1. SiCl4 bound to hydroxylated bixbyite-phase In2O3(111), areal density of bridging OH 3.4/nm², coverage 0.56 per nm², intact: r2SCAN+rVV10 (remark: partly dissociated, with a bond stretched by over 18%; at best metastable, as a reacted form is lower in r2SCAN+rVV10; a bond of the surface opens) min. d(Cl–In), adsorbate Cl to surface In 2.54 Å, min. d(Si–O), adsorbate Si to surface O 1.62 Å, shortest H···Cl hydrogen-bond distance (surface O-H donor) 2.01 Å, largest change in d(Si–Cl) from the free to the adsorbed molecule 0.379 Å